BiMgKCl6 in No. 149
functional: r2SCAN
volume: 30 Å³ per atom

Y2S2Se in No. 166
functional: rVV10
volume: 27 Å³ per atom